Cr1 Mo2 N4 Ta1 (space group P3̄m1) by PBEsol → lowest zone-center optical phonon frequency (negative if imaginary) 121.7 cm-1
Ag1 La8 Pd2 (space group C2/m) by PBEsol → volume 29 A^3/atom
Ag7Cu (space group Fm-3m) by EAM (force field) → lowest zone-center optical phonon frequency (negative if imaginary) 57.85 cm-1
Al3 Ni4 Pd1 (space group P4/mmm) by r2SCAN → formation energy from the elements -0.6 eV per atom
C₉H₇P₃ (space group P1̄), -1% isotropic strain within the (001) plane by HSE06+D3 → calculated Eg (direct) 1.967 eV, E_strain -0.043 meV per atom, average in-plane stress (σxx + σyy)/2 (tensile > 0) -0.144 GPa
Al1 Hf1 Ta1 (space group P6₃/mmc) by r2SCAN → volume 18 A^3/atom
BaB2GeO6 (space group R-3) by PBEsol (remark: doubtful: two programs disagree under PBEsol) → effective mass of electrons 1.29 m₀
Hg2Be4S3Se3 (space group P3m1) by r2SCAN → hole effective mass (harmonic mean over directions) 0.703 m₀
Mo1 N2 Ta3 (space group P3m1) by PBEsol+DMFT → largest screened d-shell local moment in the paramagnetic phase 0.143 μ_B, instantaneous d-shell moment (maximum over sites) 1.777 μ_B, m*/m_band 1.063
Al1 Cu4 Mg3 (space group I4/mmm) by HSE06 → B0 78 GPa
C1 Si1 Sn3 (space group Ima2), external pressure of 4 GPa by r2SCAN (remark: doubtful) → density of states within about 0.2 eV of the Fermi energy 0.282 states/eV per atom
NbMoW5 (space group Cm), -1.5% biaxial strain in the (001) plane by PBEsol+DMFT → calculated VBM–CBM gap 0.0 eV
Ca1 Mg1 O1 S1 (space group P6₃mc) by HSE06 → calculated Eg (direct) 4.698 eV
In1 Pt1 Ti6 (space group Pm3̄), external pressure of 6 GPa by r2SCAN → volume 16 A^3/atom
As4 Sn3 (space group P4̄3m), external pressure of 1 GPa by PBEsol → effective mass of electrons 0.25 m₀
Ta2FeZn (space group P4/mmm) by HSE06 → calculated VBM–CBM gap 0.0 eV
ordered Cs₂Cd₀.₅Zn₀.₅Ge (space group C2/m), -1.5% isotropic strain within the (001) plane by PET-OMAD-S (machine-learned potential) → volume 38 A^3/atom
Co4 Fe3 Ni1 (space group P4̄m2) by PBEsol+DMFT → largest screened d-shell local moment in the paramagnetic phase 1.716 μ_B, instantaneous d-shell moment (maximum over sites) 2.335 μ_B, m*/m_band 2.860
Rh1 Ta1 (space group Pnma) by PET-MAD-S 1.6 (machine-learned potential) (remark: without LO-TO splitting) → ω_max(Γ) 218 cm-1
θ-Al₂O₃, under +1.12% shear between [100] and [010] by DD-r2SCANH → calculated VBM–CBM gap 8.5 eV; vs expt.: unstrained Al2O3 (θ, C2/m): band gap = 7.4 eV
ordered Mg₀.₂₅Zn₀.₇₅S₀.₅Se₀.₅ (space group R3m) by M08-HX → calculated Eg (direct) 5.023 eV
ordered BaPdSe₀.₅S₁.₅ (space group C2) by HSE06 → volume 27 A^3/atom
Al3GaO4 (space group C2), +2% biaxial strain in the (001) plane by MS2 → hole effective mass (harmonic mean over directions) 1.226 m₀
C2 I4 O2 Pt2 (space group C2/c), +0.8% isotropic strain within the (010) plane by HSE06+D3(BJ) → calculated VBM–CBM gap 2.6 eV